First-principles data

Formula; Symmetry; Case; Functional; Remark; Result
SbAlSe3; R3m; -; DFT-LDA; -; "isotropic shear modulus μ (Hill approximation) 22.49 GPa; Hill-averaged Young's modulus 57.53 GPa; elastic constant C11 101.9 GPa; elastic constant C12 40.17 GPa; elastic constant C13 22.92 GPa"
CsZnInBr₂Cl₄; C2; -; r2SCAN meta-GGA; -; calculated band gap 3.89 eV
Ba₂SrPbS₄; P2/m; -; PET-MAD-S 1.6 (machine-learned potential); -; "isotropic shear modulus μ (Hill approximation) 29.71 GPa; Hill-averaged Young's modulus 74.22 GPa; Poisson's ratio νH in the Hill approximation 0.249; polycrystalline longitudinal elastic wave velocity vl 4.292 km s⁻¹; aggregate shear-wave velocity VS 2.481 km s⁻¹; Debye temperature derived from elastic moduli 263.9 K"
Ga2Si2O7; C2/m; -; optB88-vdW; -; atomic volume 10.8 A^3/atom
AgSr2Br5; C2/c; -; PET-OMat-S (machine-learned potential); -; atomic volume 31.0 A^3/atom
Ta₂TiNb₃; R3̄m; -; mBEEF; -; D(E) averaged from about 0.2 eV below to about 0.2 eV above EF 1.023 states/eV per atom
ZnIn₂Cl₄; C2/m; -; HSE06 hybrid DFT; doubtful: it includes the strain energy of another functional's geometry; E_form -1.00 eV atom⁻¹
Ba₂InPO₆; Fm3̄m; (001) biaxial strain, ε = +2.25%; HSE06 hybrid DFT; without LO-TO splitting; top zone-centre optical mode 751 cm-1